compound, system, functional, remark, CBM depth below vacuum [eV]
GaAlTe₂, "ultrathin sheet, in-plane εxx = εyy = -1.6%", r2SCAN, doubtful, 3.56